DFT results

| compound | case | method | remark | order of magnitude, log10(k/s⁻¹), of the forward rate with zero-point vibrational energy correction at 125 °C | order of magnitude, log10(k/s⁻¹), of the forward rate with zero-point vibrational energy correction at 400 °C | log10 of the backward rate constant in s⁻¹, including ZPE correction, at 125 °C | log10 of the backward rate constant in s⁻¹, including ZPE correction, at 400 °C |
|---|---|---|---|---|---|---|---|
| regular Si-O bond near the interface of SiO2 on Si0.75Ge0.25(001) strained to Si | 0.8 Å into the amorphous SiO2 from interface 1, total charge 0, reaction: Si-O + H2 → Si-H + H-O | r²SCAN + transition-state theory with a kT/h prefactor | one path at one site in one model; not checked against measurements | -27.6 | -10.8 | 5.7 | 8.9 |
| a Si dangling bond (backed by two C and one N) near the interface of nitrided SiO2 on 4H-SiC(11-20) | 0.6 Å into the 4H-SiC from interface 2, total charge 0, reaction: Si-H + HF → Si-F + H2 | HISS + transition-state theory with a kT/h prefactor | one path at one site in one model; not checked against measurements | -4.8 | 2.6 | -13.8 | -2.6 |